Computed values

According to HSE06 ΔSCF on r2SCAN+rVV10 geometries, a surface Hf atom (bonded to 4 O and 2 F, and to F of the adsorbate; 1.0 Å below the adsorbate-free surface's top heavy atom) beside intact adsorbed SiF4 on fluorine-terminated m-HfO2(001) with a bridging F density of 7.6 nm⁻² (adsorbed at a surface density of 0.95 × 10¹⁴ per cm²) (remark: its lab check passed, but had no case like this; one of several forms of this termination; the surface is metastable, as it has a lower form; its calibration, in a metal, may not carry over; at best metastable, as a reacted form is lower; less sure for a transition metal in a compound) has a binding energy Eb of the hafnium 4f7/2 level with respect to the vacuum level of the surface without adsorbates (calibrated to one measured line) of 23.52 eV.